formula  case  theory  remark  result
interstitial-type H defect near the boundary of non-crystalline HfO₂ on non-crystalline SiO₂  4.0 Å into the amorphous SiO2 from interface 2, bonded to 1 O at charge +1, bonded to 1 Si at charge -1  HSE06  one site in one model; includes a wider rearrangement of the stack; its depth differs with its charge; this method missed its lab check  transition level above valence band of amorphous HfO2 (+1/-1) 3.86 eV; transition level below conduction band of amorphous HfO2 (+1/-1) 1.69 eV; transition level above valence band of amorphous SiO2 (+1/-1) 4.38 eV; transition level below conduction band of amorphous SiO2 (+1/-1) 3.09 eV
an O vacancy near the interface of amorphous HfO2 on amorphous Al2O3  1.7 Å into the amorphous HfO2 from interface 2, at a site bonded to 1 Al + 2 Hf  TASK  one site in one model; a metastable level in HSE06; the glass itself may hold the carrier; includes a wider rearrangement of the stack; the carrier is trapped on other atoms nearby; not converged with the cell's size; the same calculation in HSE06 missed its lab check  transition level above valence band of amorphous HfO2 (+1/-1) 4.60 eV